{"compound": "half-Heusler GeIrNb", "system": "element: Ge", "method": "PBEsol, harmonic", "Ge RMS thermal displacement per Cartesian direction at 298 K from PBEsol [Å]": 0.065}
{"compound": "cubic intermetallic HfNiBi", "space_group": "F-43m", "method": "DFT (LDA)", "theoretical density [g cm⁻³]": 12.94, "DOS(EF) [per eV per atom]": 0.57}
{"compound": "monoclinic calcium hydroxybromide", "space_group": "C2/m", "method": "DFT-HSE06", "calculated band gap Eg [eV]": 5.96}
{"compound": "monoclinic Bi₂K₃O₁₂P₃", "space_group": "C2/c", "method": "DFT-r2SCAN", "theoretical density [g cm⁻³]": 4.79, "E_compound − E_competing phases [meV atom⁻¹]": -9, "E_coh per atom [eV per atom]": 4.83}
{"compound": "rhombohedral cadmium carbodiimide", "space_group": "R-3m", "method": "DFT-r2SCAN", "highest Γ-point phonon frequency without LO–TO splitting [cm⁻¹]": 2041, "position of the strongest Raman peak between 120 and 400 cm⁻¹ [cm⁻¹]": 214, "scattering efficiency S of the strongest band at Raman shifts from 120 to 400 cm⁻¹ [10⁻⁹ per cm and steradian]": 775.1, "total Raman efficiency S_tot in the 120–400 cm⁻¹ window without LO lines [10⁻⁹ per cm and steradian]": 775.1, "peak area of the strongest Raman mode in the 120–400 cm⁻¹ region normalized to the area of the entire spectrum [%]": 68}
{"compound": "monoclinic BiLaO₈Sb₂", "space_group": "C2", "system": "wavelength: 1064", "method": "at 1064 nm, r2SCAN carried to HSE06's gap by Miller's rule", "largest phase-matchable effective SHG coefficient at 1064 nm [pm/V]": 1.76, "phase-matched figure of merit d_eff²/n³ at 1064 nm [pm²/V²]": 0.331, "orientationally averaged second-order non-linear coefficient d for a 1064 nm pump [pm/V]": 1.41, "largest second-harmonic d coefficient for all-parallel polarisations at a fundamental wavelength of 1064 nm [pm/V]": 2.50}
{"compound": "tetragonal ClHRa", "space_group": "P4/nmm", "method": "time-dependent LDA", "main peak position of the TDDFT energy-loss function [eV]": 23.5}
{"compound": "hexagonal Ni₃ZnGaGe (nickel zinc gallium germanide)", "space_group": "P-6m2", "method": "DFT-PBEsol", "ρel-ph (T = 300 K, lowest-resistivity direction) [μΩ cm]": 4.15, "electrical resistivity anisotropy ratio (max/min)": 5.82, "electrical resistivity of a square nanowire 8 nm wide at 300 K [μΩ cm]": 7.2}
{"compound": "tetragonal intermetallic Nb₄W₅Sn", "space_group": "P4/mmm", "system": "without spin polarization", "method": "DFT-r2SCAN", "mean atomic volume [Å³/atom]": 17.1}
{"compound": "MgPt2ZnSn2", "space_group": "I-42d", "method": "r2SCAN+rVV10", "mean atomic volume [Å³/atom]": 19.9}
{"compound": "PdAl2", "space_group": "Fm-3m", "system": "wavelength: 633, thickness: 10", "method": "DFT-PBEsol", "minimum plasma frequency over polarization directions [eV]": 8.37, "middle principal plasma frequency normalised by the highest": 1, "optical transmission window width above the lowest-energy plasmon [eV]": 0.00, "633 nm reflectivity [%]": 90, "−ε′/ε″ (633 nm)": 4.55, "L* colour parameter": 91}
{"compound": "tetragonal B₂MgO₈Sn₄", "space_group": "P-4", "method": "DFT-r2SCAN", "theoretical density [g cm⁻³]": 4.18, "E_compound − E_competing phases [meV atom⁻¹]": 171, "E_coh per atom [eV per atom]": 5.20}
{"compound": "tetragonal SrLaSe₂ (strontium lanthanum selenide)", "space_group": "P4/nmm", "method": "phonons alone in PBEsol, at 300 K", "electron mean free path λ (300 K) [nm]": 8.3}
{"compound": "trigonal TlRhTe₂ (thallium rhodium telluride)", "space_group": "P-3m1", "method": "r2SCAN+rVV10", "mean atomic volume [Å³/atom]": 26.9}
{"compound": "Hf4ZnP", "space_group": "I422", "method": "DFT-r2SCAN", "calculated band gap Eg [eV]": 0.00}
{"compound": "K2ZnSn", "space_group": "Cmcm", "system": "carriers: electrons", "method": "a model fitted to full electron-phonon transport (PBEsol, on bands fitted to HSE06's)", "maximum n-type power factor (direction-averaged, from a model fitted to full matrix elements) [μW/(cm K²)]": 11}
{"compound": "orthorhombic AsReTe", "space_group": "Pmn2₁", "method": "DFT-r2SCAN", "formation enthalpy [eV per atom]": -0.02}
{"compound": "smirnite (Bi₂O₅Te)", "method": "r2SCAN+rVV10", "m*_DOS,e [m0]": 0.92, "lightest principal electron mass [m0]": 0.53, "maximum directional electron effective mass [m0]": 2.61, "interband spacing to the next-higher band at the electron band edge [eV]": 1.07, "hole density-of-states effective mass [m0]": 1.83, "minimum eigenvalue of the hole effective-mass tensor [m0]": 1.23}
{"compound": "orthorhombic I₂OZr", "space_group": "Immm", "method": "r2SCAN+rVV10", "formation enthalpy [eV per atom]": -1.92}
{"compound": "NH4CdCl3-type rubidium tin triiodide", "method": "r2SCAN+rVV10", "formation enthalpy [eV per atom]": -1.03}
{"compound": "Ti3ZnAl", "space_group": "Cmmm", "method": "DFT-r2SCAN", "mean atomic volume [Å³/atom]": 16.1}
{"compound": "rhombohedral In₆MoO₁₂ (indium molybdenum oxide)", "space_group": "R-3", "method": "DFT-r2SCAN", "ν of the most intense IR absorption [cm⁻¹]": 289, "IR intensity of the strongest mode [km/mol per formula unit]": 4958, "volume-normalised total infrared band strength [km/mol per Å³]": 90.23, "strength of the most intense infrared absorption line normalised to the summed strength of all lines [%]": 24, "highest Γ-point phonon frequency without LO–TO splitting [cm⁻¹]": 782}
{"compound": "trigonal CaBi₂Br₂ (calcium bismuth bromide)", "space_group": "P-3m1", "method": "r2SCAN+rVV10", "theoretical density [g cm⁻³]": 5.71, "E_coh per atom [eV per atom]": 3.38}
{"compound": "tetragonal ClLaTe", "space_group": "P4/nmm", "method": "DFT-HSE06", "calculated band gap Eg [eV]": 1.17}